Computed values

Compound, Case, Functional, Remark, "Enthalpy minus the summed enthalpies of the isolated reactants, all at 298 K [kJ mol⁻¹]"
pre-abstraction complex for RhH(CO)4 + CF3 → Rh(CO)4 + CHF3 (gas phase), doublet, PBE0-D3(BJ)//ωB97X-D3(BJ), not checked against measurements, -1.3
reactant complex (RC) for the ligand-exchange reaction SiHCl2CH3 + Al(CH3)3 → SiHCl(CH3)2 + Al(CH3)2Cl in the gas phase, singlet, PW6B95-D3(BJ)//ωB97X-D3(BJ), not checked against measurements, -28.6
post-reaction complex for the gas-phase ligand metathesis ReCl5 + SiH2I2 → ReCl4I + SiH2ClI, triplet, PW6B95-D3(BJ)//ωB97X-D3(BJ), not checked against measurements; strong spin-orbit coupling is left out, -50.1
the product complex of the gas-phase ligand exchange WH(O)2Cl + AlH3 → WH2(O)2 + AlH2Cl, singlet, PBE0-D3(BJ)//ωB97X-D3(BJ), not checked against measurements, -162.3